According to transition-state theory on rev-vdW-DF2//r²SCAN+rVV10 (no better than guessing on published processes), the initial uptake of MoCl5 after the inhibitor methanesulfonic acid (100 Pa; a layer with a one-molecule gap in each cell wherever it stays) on bare Mo(110) versus amorphous Si3N4 with 4.3 NH2 and 4.3 NH per nm² (partial pressure of the precursor: 10 Pa) (remark: this method missed its lab check on sticking probabilities; first steps on ideal surfaces, not a film's selectivity; one patch of a glass that a learned potential made; the slab has a lower form; this approach missed its lab check on selectivity; uptake on Mo(110) is rough; uptake on Si3N4 is rough) has a log10 of the uptake rate on Mo(110) over that on Si3N4 (250 °C) of 6.5 and a log10 of the uptake rate on Mo(110) over that on Si3N4 (400 °C) of 5.6.